Simulation summary

formula  system  theory  remark  common logarithm of the forward reaction rate coefficient (per second, from the adsorbed state) at 250 °C
amorphous SiO2 with 4.1 OH per nm²  reaction O-[C3H9Si]* + Ta(NMe2)5 → O-Ta(NMe2)4* + [C3H9Si]NMe2 (Ta(NMe2)5 = pentakis(dimethylamido)tantalum) at a full inhibitor layer of (dimethylamino)trimethylsilane (bound by SiMe3(NMe2) + H* → SiC3H9* + C2H7N; 2.8 per nm²), less one molecule per cell,, 1.45 nm² cell, gas at 10 Pa  transition-state theory on ωB97M-V//r2SCAN+rVV10  not checked against measurements; a higher saddle may lie on the way; one patch of a glass that a learned potential made; the slab has a lower form; with estimated vibrations  -15.8
NH2/NH-terminated amorphous Si3N4 (4.3 NH2/nm², 4.3 NH/nm²)  reaction N-H* + HfCl4 → N-HfCl3* + HCl at a full inhibitor layer of methanesulfonic acid (bound by MeSO3H + NH2* → CH3SO3* + NH3; 3.4 per nm²), supercell area 1.16 nm², p_gas = 10 Pa  transition-state theory on rev-vdW-DF2//r2SCAN+rVV10  not checked against measurements; its edge-sharing tetrahedra may be unusually reactive; one patch of a glass that a learned potential made; the slab has a lower form; with estimated vibrations  -9.3